Computed values

Formula; Functional; Remark; Energy change on adsorbing an isolated atom on the surface (negative if bound) [eV]
individual Cu adatom on Ru(0001) in the presence of 0.25 ML of coadsorbed S; RPBE; "the same calculation in r2SCAN+rVV10 missed its lab check on metal adatoms; the added element's arrangement is assumed"; -2.481
a single Ru adatom on W(110) with Ge in a quarter of its top layer; GGA-PBEsol; "the same calculation in r2SCAN+rVV10 missed its lab check on metal adatoms; the added element's arrangement is assumed"; -6.814
a single Mo adatom on Co(0001) with Mn in a quarter of its top layer; r2SCAN+rVV10; "this method missed its lab check on metal adatoms; the added element's arrangement is assumed"; -3.906
isolated Cr adatom on Ir(111); r2SCAN+rVV10; this method missed its lab check on metal adatoms; -3.503